## B1 yttrium monosulfide, single-crystalline, (001) top surface, in-plane current with I ⟂ [110], specularity parameter p = 0 at all surfaces
r2SCAN + a Boltzmann size-effect model results
remark: not checked against measurements; its bulk resistivity comes from a calculation that missed its lab check
thin-film resistivity at 295 K and 5 nm thickness: 30.6 uOhm cm
thin-film resistivity at 295 K and 10 nm thickness: 27.0 uOhm cm
thin-film resistivity at 295 K and 20 nm thickness: 25.2 uOhm cm

## ScNi2In (space group Fm-3m), (110) top surface, current in that plane and perpendicular to [1-10], single crystal with fully diffuse surfaces
r2SCAN + a Boltzmann size-effect model results
remark: not checked against measurements; its bulk resistivity comes from a calculation that missed its lab check
thin-film resistivity at 295 K and 5 nm thickness: 20.2 uOhm cm
thin-film resistivity at 295 K and 10 nm thickness: 17.6 uOhm cm
thin-film resistivity at 295 K and 20 nm thickness: 16.2 uOhm cm

## Pd3Ca2Ge (space group R-3m, no. 166), (0001) single crystal, transport along [11-20], fully diffuse surface scattering (p = 0)
r2SCAN + a Boltzmann size-effect model results
remark: not checked against measurements; its bulk resistivity comes from a calculation that missed its lab check
thin-film resistivity at 295 K and 5 nm thickness: 40.8 uOhm cm
thin-film resistivity at 295 K and 10 nm thickness: 30.1 uOhm cm
thin-film resistivity at 295 K and 20 nm thickness: 24.0 uOhm cm

## Pd2Nb (space group Immm, no. 71), single-crystalline, (101) top surface, in-plane current with I ⟂ [010], specularity parameter p = 0 at all surfaces
r2SCAN + a Boltzmann size-effect model results
remark: not checked against measurements; its bulk resistivity comes from a calculation that missed its lab check
thin-film resistivity at 295 K and 5 nm thickness: 34.3 uOhm cm
thin-film resistivity at 295 K and 10 nm thickness: 26.8 uOhm cm
thin-film resistivity at 295 K and 20 nm thickness: 22.9 uOhm cm

## Co2HfSi2 (space group I4/mmm, no. 139), (001) single crystal, transport along [100], fully diffuse surface scattering (p = 0)
r2SCAN + a Boltzmann size-effect model results
remark: not checked against measurements; its bulk resistivity comes from a calculation that missed its lab check
thin-film resistivity at 295 K and 5 nm thickness: 37.4 uOhm cm
thin-film resistivity at 295 K and 10 nm thickness: 28.6 uOhm cm
thin-film resistivity at 295 K and 20 nm thickness: 23.3 uOhm cm

## L10 TiGa (space group P4/mmm), (110) top surface, current in that plane and perpendicular to [001], single crystal with fully diffuse surfaces
r2SCAN + a Boltzmann size-effect model results
remark: not checked against measurements; its bulk resistivity comes from a calculation that missed its lab check
thin-film resistivity at 295 K and 5 nm thickness: 24.7 uOhm cm
thin-film resistivity at 295 K and 10 nm thickness: 18.4 uOhm cm
thin-film resistivity at 295 K and 20 nm thickness: 15.0 uOhm cm

## InHfCu2 (space group Fm-3m, no. 225), single-crystalline, (111) top surface, in-plane current with I ⟂ [10-1], specularity parameter p = 0 at all surfaces
r2SCAN + a Boltzmann size-effect model results
remark: not checked against measurements; its bulk resistivity comes from a calculation that missed its lab check
thin-film resistivity at 295 K and 5 nm thickness: 28.3 uOhm cm
thin-film resistivity at 295 K and 10 nm thickness: 20.2 uOhm cm
thin-film resistivity at 295 K and 20 nm thickness: 16.2 uOhm cm

## hexagonal SnNi3, Fuchs–Sondheimer p = 0, no grain-boundary scattering, averaged over orientations
r2SCAN + a Boltzmann size-effect model results
remark: not checked against measurements; its bulk resistivity comes from a calculation that missed its lab check
thin-film resistivity at 295 K and 5 nm thickness: 29.6 uOhm cm
thin-film resistivity at 295 K and 10 nm thickness: 22.0 uOhm cm
thin-film resistivity at 295 K and 20 nm thickness: 17.8 uOhm cm
thin-film resistivity at 295 K and 50 nm thickness: 15.2 uOhm cm